Calculated properties

According to r2SCAN, neutral antisite As on the S sublattice (site 1 of 2) in triclinic Y<sub>6</sub>BiAs<sub>2</sub>S<sub>3</sub> (P-1, triclinic) (36-atom supercell, elemental reference states) has a formation enthalpy of 0.82 eV. At the r2SCAN level, a neutral vacant Y site in trigonal yttrium nickel aluminum germanide Y<sub>3</sub>NiAl<sub>3</sub>Ge<sub>2</sub> (P31m, trigonal) (periodic cell with 27 atoms) shows a density of electronic states g(E) within roughly 0.4 eV on either side of the Fermi level of 0.388 states/eV per atom. At the optB88-vdW level, the (11-20) surface plane of hexagonal Rh<sub>2</sub>Zn<sub>4</sub>GeSi (P-6m2, hexagonal) (t<sub>film</sub> = 6.1 Å) (remark: doubtful: the cells may differ in a second way, such as a distortion that only some of them made, so their differences needn't come from the stated change) shows a density of electronic states g(E) within roughly 0.2 eV on either side of the Fermi level of 0.468 states/eV per atom. According to r2SCAN, tetragonal Ga<sub>3</sub>B<sub>4</sub>P<sub>7</sub> (I-4m2, tetragonal) has a formation enthalpy of -0.28 eV/atom. At the r2SCAN level, Sr substituting for Ca in CaYS2 (P63/mmc) (1 in 8) shows a density of electronic states g(E) within roughly 0.4 eV on either side of the Fermi level of 0.341 states/eV per atom. At the r2SCAN level, Ta at the Ca position in hexagonal Ca-In-Bi compound CaIn<sub>2</sub>Bi<sub>2</sub> (P6<sub>3</sub>/mmc, hexagonal) (substituted fraction x = 1/6) (remark: doubtful: the moment doesn't fit the electron count, so bands are partly filled on this k-mesh) shows a computed HOMO-LUMO energy gap ΔE<sub>HL</sub> of 0.000 eV. At the PBEsol level, a neutral vacant Cr site in tetragonal Cr-Mn-Al compound CrMn<sub>2</sub>Al (P4/mmm, tetragonal) (periodic cell with 32 atoms) (remark: doubtful) shows a density of electronic states g(E) within roughly 0.4 eV on either side of the Fermi level of 0.884 states/eV per atom, a spin polarization near E<sub>F</sub> of -45.60 %, a net spin magnetic moment per cell of 12.64 μ_B and a largest local magnetic moment (spin contribution) of 1.593 μ_B. According to OFR2, orthorhombic Pd-Ag compound Pd<sub>4</sub>Ag<sub>3</sub> (Immm, orthorhombic) has a density of electronic states g(E) within roughly 0.4 eV on either side of the Fermi level of 0.880 states/eV per atom. At the HSE06 level, tetragonal Ta-Nb-Ga compound TaNb<sub>4</sub>Ga<sub>3</sub> (I4/mcm, tetragonal) shows a computed E<sub>gap</sub> of 0.00 eV. According to r2SCAN, a neutral vacant Co site (next to 9 Co and 3 Ni) in hexagonal Co-Ni compound Co<sub>4</sub>Ni<sub>3</sub> (P6<sub>3</sub>/m, hexagonal) (periodic cell with 28 atoms) has an average outward breathing displacement of the defect's nearest neighbours of -0.027 Å and a maximum host-atom displacement Δr<sub>max</sub> of 0.038 Å. According to r2SCAN, a (101)-oriented film of Hf-Zn-In compound Hf<sub>3</sub>Zn<sub>2</sub>In (film thickness ca. 12 Å, Miller indices {301} in the underlying tetragonal lattice, Al substitution at the outermost Zn positions) has a workfunction of 4.11 eV. At the r2SCAN level, Ge at the In position (site 1 of 5) in triclinic In<sub>5</sub>AlP<sub>4</sub>Sb<sub>2</sub> (P1, triclinic) (substituted fraction x = 1/20) (remark: doubtful) shows a substitution energy E<sub>sub</sub> of 0.91 eV. According to WC, monoclinic silver thallium sulfide AgTlS<sub>2</sub> (C2/m, monoclinic) has a density of electronic states g(E) within roughly 0.4 eV on either side of the Fermi level of 0.463 states/eV per atom. At the HSE06 level, neutral antisite Nb on the Se sublattice in cubic Nb<sub>4</sub>InTe<sub>4</sub>Se<sub>4</sub> (F-43m, cubic) (periodic cell with 52 atoms) (remark: doubtful: the cells may differ in a second way, such as a distortion that only some of them made, so their differences needn't come from the stated change) shows a density of electronic states g(E) within roughly 0.4 eV on either side of the Fermi level of 0.253 states/eV per atom. According to PET-OMat-S (machine-learned potential), neutral antisite P on the As sublattice in monoclinic La<sub>6</sub>P<sub>3</sub>As<sub>2</sub>Bi (C2/m, monoclinic) (36-atom supercell, elemental reference states) has a formation enthalpy of 0.00 eV. According to r2SCAN, the (101) surface of Rh5Al (P4/mmm) (10.6 Å film) has a surface energy of 2.34 J/m2. At the PBEsol level, Fe at the Co position in monoclinic scandium manganese cobalt carbide ScMnCo<sub>2</sub>C (P2/m, monoclinic) (substituted fraction x = 1/12) shows a substitution energy E<sub>sub</sub> of 0.13 eV. According to PET-MAD-S 1.6 (machine-learned potential), orthorhombic scandium palladium germanide Sc<sub>2</sub>Pd<sub>2</sub>Ge<sub>3</sub> (Cmcm, orthorhombic) (remark: without LO-TO splitting) has a maximum zone-center phonon frequency (no LO-TO splitting) of 295 1/cm. At the r2SCAN level, neutral antisite Co on the La sublattice in rhombohedral Ba<sub>2</sub>La<sub>2</sub>CoTe<sub>2</sub>O<sub>12</sub> (R-3, rhombohedral) (periodic cell with 38 atoms) shows an average outward breathing displacement of the defect's nearest neighbours of -0.031 Å and a maximum host-atom displacement Δr<sub>max</sub> of 0.217 Å. According to HLE16, the (100) surface of RaSr2F6 (I4/mmm) (8.4 Å film) has an IP of 8.08 eV. According to r2SCAN, orthorhombic In<sub>3</sub>GaP<sub>3</sub>Sb (Amm2, orthorhombic) has a Hill shear modulus of 34.11 GPa, a Hill Young's modulus E<sub>H</sub> of 86.87 GPa, a Poisson's ratio (Voigt–Reuss–Hill average) of 0.274, a hardness (Vickers, empirical estimate) of 5.150 GPa, a speed of sound (longitudinal, polycrystalline) of 4.709 km s⁻¹ and an isotropic aggregate V<sub>S</sub> of 2.629 km s⁻¹. At the mBJ level, Au at the In position in delafossite CuInO<sub>2</sub> (substituted fraction x = 1/7) shows a net spin magnetic moment per cell of 2 μ_B and a largest local magnetic moment (spin contribution) of 0.710 μ_B. At the r2SCAN level, a neutral vacant Sb site (site 4 of 6) in trigonal indium aluminum antimonide InAl<sub>5</sub>Sb<sub>6</sub> (P3m1, trigonal) (48-atom supercell, elemental reference states) shows a formation enthalpy of 3.81 eV. According to PBEsol, the (110) surface plane of tetragonal Cr-Pd compound Cr<sub>3</sub>Pd<sub>2</sub> (I4/mmm, tetragonal) (t<sub>film</sub> = 7.8 Å) (remark: doubtful: the cells may be in different spin or electronic states, so their differences needn't come from the stated change) has a workfunction of 4.90 eV.